Simulation summary

Compound; Symmetry; Case; Functional; Remark; Result
tetragonal manganese mononitride (MnN); No. 119; biaxially strained by -0.75% in the (001) plane; DFT-PBE; -; (001) out-of-plane strain 1.049 %
SnW3S7Se; P3m1; -; revTPSS; doubtful: it includes the strain energy of another functional's geometry; ΔEf -0.55 eV per atom
monoclinic ordered WS0.75Se1.25; No. 8; ordered, space group Cm, 50% unlike pairs; PBE0@PBE; -; computed electronic band gap 2.04 eV
tetragonal Ta4CN2; No. 139; -; DFT-r2SCAN; -; electronic DOS in a window of about ±0.2 eV centered on the Fermi energy 0.395 states/eV per atom
cubic Cd2Na; No. 227; -; DFT-PBE; -; "density 5.340 g/cm^3; nearest-neighbor distance averaged over all atoms 3.182 Å; lattice parameter along the a axis 8.511 Å; avg. NN distance at the Cd site (6 neighbors) 3.009 Å"
orthorhombic TiFeBiPbO6; No. 44; biaxially strained by -0.5% in the (100) plane; DFT-r2SCAN; -; "distance from Pb to its farthest first-shell neighbor 2.798 Å; (100) out-of-plane strain 0.261 %"
rhombohedral HfSnPb2O6; No. 160; under uniaxial strain of -3% in the [11-20] direction; DFT-PBEsol; -; electron effective mass 0.35 m0
orthorhombic Al3NP2; No. 21; under uniaxial strain of -1% in the [100] direction; PBE+D3; doubtful: the gap is so narrow that the bands may be crossed or inverted; computed direct gap Eg,dir 0.302 eV
GaAlPSb; I212121; -; WC; -; hole conductivity effective mass (directional harmonic mean) 0.135 m0
rhombohedral ordered RuGe0.75Si0.25; No. 146; biaxially strained by -0.75% in the (0001) plane; SevenNet-0+D3(BJ) (machine-learned potential); -; "energy difference ΔE with respect to the unstrained lattice 1.084 meV atom⁻¹; mean biaxial stress (tension positive) -1.740 GPa"
NaNiOF2; P-1; -; PBE+U; -; magnetic moment per atom 0.00 μB/atom
trigonal Mg3SSe2; No. 156; -; HSE06@PBE; -; computed direct gap Eg,dir 3.492 eV